Calculated properties

With LDA, we obtain for Pca2_1 HfO2:Sn with 3.12% Sn on the cation sublattice and 1.56% uncompensated O vacancies on the O sublattice (σ = 0, one Hf31SnO63 SQS supercell, coherent polarization reversal with polar/spacer layer exchange) (remark: the same calculation in r2SCAN+rVV10 missed its lab check; another path to the same state is lower; real films switch at far lower fields) an ideal coercive field from the steepest point of the switching energy profile, forward of 20.9 MV/cm and an Ec,int from the path's maximum slope, backward direction of 18.0 MV/cm.

With LDA, we obtain for the noncentrosymmetric orthorhombic Pca2₁ polymorph of HfO2 (film orientation (111), biaxial strain +3%, switching mode uniform, path via Pbcm with O through the cation planes) (remark: the same calculation in r2SCAN+rVV10 missed its lab check; real films switch at far lower fields) an ideal coercive field from the steepest point of the switching energy profile, forward of 19.2 MV/cm and an Ec,int from the path's maximum slope, backward direction of 19.2 MV/cm.

With r²SCAN+rVV10, we obtain for Pca2₁ Hf0.5Zr0.5O2 with 6.25% Al on cation sites, compensated by vacancies on 1.56% of O sites (Hf15Zr15Al2O63 SQS (one configuration), (111) film strained biaxially by -1%, collective polarization reversal, anions crossing the cation planes, Pbcm-mediated) (remark: this method missed its lab check; real films switch at far lower fields) an ideal coercive field from the steepest point of the switching energy profile, forward of 17.4 MV/cm and an Ec,int from the path's maximum slope, backward direction of 14.8 MV/cm.

Calculations on wurtzite GaN with Ge on 18.8% of the cation sites and compensating vacancies on 6.25% of the cation sites (stress-free, one quasi-random Ga36Ge9N48 cell, uniform polarization reversal through the layered hexagonal structure) with LDA (remark: the same calculation in r2SCAN+rVV10 missed its lab check; real films switch at far lower fields) yield an ideal coercive field from the steepest point of the switching energy profile, forward of 37.8 MV/cm and an Ec,int from the path's maximum slope, backward direction of 36.8 MV/cm.

Calculations on polar orthorhombic (Pca21) ZrO2 with Ti on 6.25% of the cation sites (Zr30Ti2O64 SQS (one configuration), (111) film strained biaxially by 0%, collective polarization reversal, anions crossing the cation planes, Pbcm-mediated) with r²SCAN+rVV10 (remark: this method missed its lab check; real films switch at far lower fields) yield an ideal coercive field from the steepest point of the switching energy profile, forward of 12.7 MV/cm and an Ec,int from the path's maximum slope, backward direction of 13.1 MV/cm.

With r²SCAN+rVV10, we obtain for the noncentrosymmetric orthorhombic Pca2₁ polymorph of ZrO2 ((111)-oriented film under -3% epitaxial (biaxial) strain, coherent switching in which polar and spacer layers interchange) (remark: this method missed its lab check; the path passes a structure below both polar states; real films switch at far lower fields) an ideal coercive field from the steepest point of the switching energy profile, forward of 9.6 MV/cm and an Ec,int from the path's maximum slope, backward direction of 9.6 MV/cm.

With LDA, we obtain for polar Pca2₁ HfO2 with cation-site Nb and anion-site N fractions of 3.12% and 1.56% respectively (no applied stress, one quasirandom Hf31NbO63N supercell, single-domain homogeneous reversal by way of the T phase (P4_2/nmc)) (remark: the same calculation in r2SCAN+rVV10 missed its lab check; real films switch at far lower fields) an ideal coercive field from the steepest point of the switching energy profile, forward of 18.4 MV/cm and an Ec,int from the path's maximum slope, backward direction of 18.9 MV/cm.

Calculations on polar orthorhombic (Pca21) Hf0.5Zr0.5O2 with Ge on 3.12% of the cation sites and uncompensated vacancies on 3.12% of the O sites (stress-free, one quasi-random Zr16Hf15GeO62 cell, uniform polarization reversal with the polar and spacer layers swapping roles) with r²SCAN+rVV10 (remark: this method missed its lab check; another path to the same state is lower; real films switch at far lower fields) yield an ideal coercive field from the steepest point of the switching energy profile, forward of 15.9 MV/cm and an Ec,int from the path's maximum slope, backward direction of 15.9 MV/cm.

With PBEsol, we obtain for polar orthorhombic (Pca21) ZrO2 with In on 6.25% of the cation sites and Nb on 6.25% of the cation sites (stress-free, one quasi-random Zr28In2Nb2O64 cell, uniform polarization reversal with oxygen crossing the cation planes, through Pbcm) (remark: the same calculation in r2SCAN+rVV10 missed its lab check; real films switch at far lower fields) an ideal coercive field from the steepest point of the switching energy profile, forward of 14.1 MV/cm and an Ec,int from the path's maximum slope, backward direction of 13.7 MV/cm.

With r2SCAN, we obtain for magnesium-doped wurtzite ZnO (25% of cation sites) with dopants only in alternate basal planes (σ = 0, Zn36Mg12O48 cell, uniform +P → layered hexagonal → −P switching) (remark: the same calculation in r2SCAN+rVV10 missed its lab check; real films switch at far lower fields) an ideal coercive field from the steepest point of the switching energy profile, forward of 15.2 MV/cm and an Ec,int from the path's maximum slope, backward direction of 15.2 MV/cm.

Calculations on polar orthorhombic (Pca21) HfO2 with Zr on 50% of the cation sites (stress-free, single Hf16Zr16O64 special quasirandom structure, collective polarization reversal through the Pbcm intermediate with oxygen crossing the cation planes) with PBEsol (remark: the same calculation in r2SCAN+rVV10 missed its lab check; real films switch at far lower fields) yield an ideal coercive field from the steepest point of the switching energy profile, forward of 16.1 MV/cm and an Ec,int from the path's maximum slope, backward direction of 16.1 MV/cm.

With PBEsol, we obtain for Pca2₁ HfO2 with 12.5% Y on cation sites, compensated by vacancies on 3.12% of O sites (σ = 0, one Hf28Y4O62 SQS supercell, coherent polarization reversal with polar/spacer layer exchange) (remark: the same calculation in r2SCAN+rVV10 missed its lab check; real films switch at far lower fields) an ideal coercive field from the steepest point of the switching energy profile, forward of 8.7 MV/cm and an Ec,int from the path's maximum slope, backward direction of 2.8 MV/cm.

Calculations on yttrium-doped wurtzite GaN (33.3% of cation sites) ((0001) thin film, in-plane biaxial strain -2%, one Ga32Y16N48 quasirandom supercell, homogeneous ferroelectric switching along the path through the planar h-BN-like configuration) with r²SCAN+rVV10 (remark: this method missed its lab check; real films switch at far lower fields) yield an ideal coercive field from the steepest point of the switching energy profile, forward of 33.3 MV/cm and an Ec,int from the path's maximum slope, backward direction of 36.8 MV/cm.

With PBEsol, we obtain for Pca2₁ HfO2 with 6.25% Sr on cation sites, compensated by vacancies on 3.12% of O sites (stress-free, single Hf30Sr2O62 special quasirandom structure, collective polarization reversal through the Pbcm intermediate with oxygen crossing the cation planes) (remark: the same calculation in r2SCAN+rVV10 missed its lab check; real films switch at far lower fields) an ideal coercive field from the steepest point of the switching energy profile, forward of 18.4 MV/cm and an Ec,int from the path's maximum slope, backward direction of 18.6 MV/cm.

With LDA, we obtain for polar orthorhombic (Pca21) ZrO2 with Si on 6.25% of the cation sites (-2% biaxially strained (001) film, disorder represented by a single Zr30Si2O64 SQS, concerted polarization flip along the tetragonal pathway) (remark: the same calculation in r2SCAN+rVV10 missed its lab check; real films switch at far lower fields) an ideal coercive field from the steepest point of the switching energy profile, forward of 18.0 MV/cm and an Ec,int from the path's maximum slope, backward direction of 14.4 MV/cm.

With r2SCAN, we obtain for polar orthorhombic (Pca21) Hf0.5Zr0.5O2 with Ga on 12.5% of the cation sites and Nb on 12.5% of the cation sites (stress-free, one quasi-random Hf12Zr12Ga4Nb4O64 cell, uniform polarization reversal with the polar and spacer layers swapping roles) (remark: the same calculation in r2SCAN+rVV10 missed its lab check; another path to the same state is lower; real films switch at far lower fields) an ideal coercive field from the steepest point of the switching energy profile, forward of 7.9 MV/cm and an Ec,int from the path's maximum slope, backward direction of 2.7 MV/cm.